DFT-r2SCAN predicts that O interstitial in amorphous InGaZnO4 (cooling rate 270 K/ps) (EF = E_CBM, μ = ½E(O2)) (remark: a learned potential made the glass; not checked against measurements, and a related check on crystals missed) has a standard deviation over sites of the formation energy (charge 0) of 0.21 eV and a standard deviation over sites of the formation energy (charge -2) of 0.36 eV.